Computed values

Formula  Symmetry  Method  E_form [eV atom⁻¹]
BiNbO2Cl4  No. 6  r2SCAN+rVV10  -1.6
Ag2BiSbS4  Imma  r2SCAN+D4  -0.3
PaSi3  Pm-3m  r²SCAN  -0.3
Ca2YH2F5  No. 44  r²SCAN  -3.2
LiSrPd  No. 129  r²SCAN  -0.4
Tb3AlSi3O12  No. 206  r²SCAN  -3.4
Ra2PbBi2  No. 71  r2SCAN+rVV10  -0.8
NiRuP4  No. 4  r²SCAN  -0.5
BaGaH4F  R3  r²SCAN  -1.0
K4H3(OH)  No. 8  rev-vdW-DF2  -0.7
tetragonal TlInTe2  I4/mcm  r²SCAN  -0.5
RbCaBr3  No. 62  r²SCAN  -2.2